Simulation summary

r²SCAN+rVV10 with HSE06 band edges predicts that a tetragonal YSi2(001)/CaS(100) stack, coincidence cell 2 (remark: this method failed a lab check: a barrier's change between two metals on one substrate) has a Schottky barrier to the conduction band of 1.52 eV and a Schottky barrier to the valence band of 1.87 eV. r²SCAN+rVV10 with HSE06 band edges gives LiF(100) deposited on SrCu2O2(101) a VBO (LiF relative to SrCu2O2) of -5.02 eV and a CBO (LiF relative to SrCu2O2) of 3.74 eV.